Calculated properties

[LAK on r²SCAN geometries] non-crystalline InGaZnO₄, O atom (bonded to 2 In, 1 Ga and 1 Zn; 2.64 Å from the defect) at an O vacancy holding one H (charge -1; as H on metal; the missing O was bonded to 3 In and 1 Zn; nearest metals Zn at 1.7 Å, In at 2.0 Å, In at 2.3 Å, In at 2.3 Å and Zn at 3.0 Å) (remark: such values missed their lab check; a learned potential made the glass; it may ionize in a larger cell; metals trap two of the electrons, and in HSE06 such forms are almost never as stable as charge +1): C_Q (e²qQ/h) of ¹⁷O = 3.50 MHz